Calculated properties

Formula; Space group; System; Theory; Remark; Result
CrRh3 (11-20) surface; P-6m2; slab thickness = 8.0 Å; GGA-PBEsol; -; vacuum work function 4.58 eV
TiTaNbRh (110) surface; F-43m; slab thickness = 6.7 Å; GAM; doubtful; DOS within ~0.2 eV of E_F 1.302 states/eV per atom
Nb2Mo2O9N; P1; small pair separation; HSE; doubtful: it includes the strain energy of another functional's geometry; energy of the pair relative to the two isolated defects -0.770 eV
RhCu5 (010) surface; C2/m; slab thickness = 3.6 Å; HSE; doubtful: it includes the strain energy of another functional's geometry; surface energy per unit area 1.59 J/m²
Bi2Pd; Fm-3m; -; PET-MAD-S 1.6 (machine-learned potential); -; heat of formation -0.20 eV per atom
Ta4Pt (100) surface; I4/m; slab thickness = 7.1 Å; GGA-PBEsol; -; calculated E_gap 0.00 eV
CrCo3; -; thin film exposing the (0001) face, ~8 Å thick, outermost Co replaced by Fe; DFT-LDA; doubtful; net spin moment 0.61 μB per atom
ordered Mg0.2Cd0.4Zn0.4S (010) surface; Cm; slab thickness = 7.9 Å; HISS+SOC; -; calculated E_gap 3.77 eV